Compound	Space group	System	Functional	Remark	Result
FrInO$_{2}$	I-42d	uniaxially strained by +2% along [100]	r2SCAN+D3(BJ)-ATM	-	⟨ε$_{∞}$⟩ 3.737; static refractive index n(0) averaged over directions 1.933
GaBP$_{2}$	R3m	biaxially strained by +1% in the (0001) plane	PBEsol	-	strain energy 2.319 meV per atom; mean in-plane stress σ$_{∥}$ (positive = tensile) 2.373 GPa
Hf$_{2}$ZrTaN$_{4}$	Pmm2	-	HISS	-	N(E) within ~0.2 eV of E$_{F}$ 0.294 states/eV per atom
TiNbCo$_{4}$Al$_{2}$	Pmm2	-	SevenNet-l3i5 (machine-learned potential)	-	cell volume per atom 13.0 Å³ per atom
Ag$_{4}$Zn$_{2}$Si$_{2}$Se$_{3}$S$_{5}$	P1	-	rev-vdW-DF2	doubtful: it includes the strain energy of another functional's geometry	mixing energy relative to Ag$_{2}$ZnSiS$_{4}$ and Ag$_{2}$ZnSiSe$_{4}$ in the Pmn21 structure 0.089 meV per atom
RbPbIrH$_{6}$	F-43m	-	r²SCAN	-	cell volume per atom 13.6 Å³ per atom
CsNaLiTaS$_{4}$	I-4	-	PBEsol	-	static k value 8.2
V$_{6}$CoSe$_{2}$	P-62m	-	AM05	-	cell volume per atom 13.1 Å³ per atom